DFT results

With r2SCAN, we obtain for KMg₃ZnPAs₂ (Pmm2) (remark: doubtful) a directional harmonic mean hole mass ⟨1/mh*⟩⁻¹ of 0.640 m0. With HISS, we obtain for Cd₂MnSe₃ (P6₃mc) (remark: not the ground state) a directional harmonic mean hole mass ⟨1/mh*⟩⁻¹ of 0.365 m0 and a largest on-site spin moment of 4.641 μ_B. Calculations on AgAu2TeSe3Br (Cm) with PBEsol yield a directional harmonic mean hole mass ⟨1/mh*⟩⁻¹ of 0.309 m0, a maximum zone-centre phonon frequency ω_max of the modelled cell of 217.3 cm^-1 and an Ag₃TeSe₃Br–Au₃TeSe₃Br mixing energy (R3m endmembers as reference) of -6.116 meV/atom. Calculations on RbK₂P (Fm-3m) with LDA (remark: doubtful) yield a directional harmonic mean hole mass ⟨1/mh*⟩⁻¹ of 0.979 m0. Calculations on RbKCa2As2 (P4mm) with r2SCAN yield a directional harmonic mean hole mass ⟨1/mh*⟩⁻¹ of 1.174 m0. Calculations on B₂NP (I-42d) with GFN1-xTB (tight binding) yield a directional harmonic mean hole mass ⟨1/mh*⟩⁻¹ of 1.412 m0, a shear modulus (VRH average) of 205.2 GPa, a VRH Young's modulus of 480.5 GPa, an elastic tensor component C11 of 462.4 GPa and an elastic tensor component C12 of 133.1 GPa. Calculations on MgCd2ZnSe4 (P3m1) with r2SCAN yield a directional harmonic mean hole mass ⟨1/mh*⟩⁻¹ of 0.391 m0. With PBEsol, we obtain for Ga2AlSb2As (Imm2) a directional harmonic mean hole mass ⟨1/mh*⟩⁻¹ of 0.088 m0, a shear modulus (VRH average) of 33.65 GPa, a VRH Young's modulus of 84.54 GPa, a Hill-averaged Poisson ratio of 0.256 and a HV (empirical estimate) of 5.082 GPa. With EV93, we obtain for LiCdSb (P6₃mc) a directional harmonic mean hole mass ⟨1/mh*⟩⁻¹ of 0.080 m0. Calculations on NaAuBaTeSe (P2) with r2SCAN (remark: doubtful) yield a directional harmonic mean hole mass ⟨1/mh*⟩⁻¹ of 0.736 m0. With LDA, we obtain for InAl3Sb4 (P-4m2) (on the lattice of GaAl3Sb4) a directional harmonic mean hole mass ⟨1/mh*⟩⁻¹ of 0.165 m0. With PBEsol, we obtain for Zr₂Ti₂PdPt₃Si₄ (Fmm2) a directional harmonic mean hole mass ⟨1/mh*⟩⁻¹ of 0.651 m0, a shear modulus (VRH average) of 68.24 GPa, a VRH Young's modulus of 180.3 GPa, a maximum zone-centre phonon frequency ω_max of the modelled cell of 348.1 cm^-1, a ZrTiPt₂Si₂–ZrTiPd₂Si₂ mixing energy (P-4m2 endmembers as reference) of 0.286 meV/atom and a Hill-averaged Poisson ratio of 0.321.